First-principles data

PBEsol gives FeNi3 (R-3m) (pressurized to 6 GPa) a change in cell volume of -2.619 %.

PBEsol gives TaNiSi2 (I4/mmm) (at 2.5 GPa) a change in cell volume of -1.220 %.

PBE predicts that MnCuO2 (P4/mmm) (pressurized to 1.5 GPa) has a change in cell volume of -1.639 %.

PBEsol predicts that Ta2MgO6 (P42/mnm) (pressurized to 8 GPa) has a change in cell volume of -3.807 %.

PBE predicts that rhombohedral Sb (R-3m) (pressurized to 1.5 GPa) has a change in cell volume of -3.890 %.

PBE predicts that Sn2Cu3Ni3 (R-3m) (pressurized to 5 GPa) has a change in cell volume of -3.362 %.

PBEsol gives ordered Ga0.5Al0.5N (P3m1) (pressurized to 2.5 GPa) a change in cell volume of -1.233 %.

r2SCAN predicts that PbHgSeTe (R3m) (at 1 GPa) has a change in cell volume of -5.349 %.

PBE+D3(BJ) predicts that ordered W0.5Mo0.5SSe (R3m) (pressurized to 3 GPa) has a change in cell volume of -4.750 %.

PBE predicts that Ni2PdCo2Fe5 (P4/mmm) (pressurized to 6 GPa) has a change in cell volume of -2.981 %.

PBE predicts that CuSbOS (R3m) (at 2 GPa) has a change in cell volume of -2.929 %.

PBE gives SnPbSTe (R3m) (pressurized to 2 GPa) a change in cell volume of -4.598 %.